Computed values

compound  case  method  remark  C 1s XPS chemical shift vs. gas-phase Hhfac (reference C bound to 3 F and C, heavy-neighbor distances 1.32, 1.34, 1.35 and 1.54 Å) [eV]  initial-state part of the C 1s shift (relative to C bonded to 3 F and C in gaseous Hhfac, 1.32, 1.34, 1.35 and 1.54 Å from its heavy neighbours) [eV]  final-state (screening) part of the C 1s shift (relative to C bonded to 3 F and C in gaseous Hhfac, 1.32, 1.34, 1.35 and 1.54 Å from its heavy neighbours) [eV]
(101) surface of α-cristobalite SiO2 bearing 2.4 trimethylsiloxy and 2.4 OH groups per square nanometer  C atom (in C5H2F6O2; bonded to 3 F and C; one of 2 alike) of reacted hexafluoroacetylacetone (enol) (turned into C6H5F6O2 (with CH3 from the slab, on Si)), adsorption density 0.61 nm⁻²  r2SCAN ΔSCF on r2SCAN+rVV10 geometries  not checked against measurements; one of several forms of this termination; other products may be lower  -1.52  -1.03  -0.49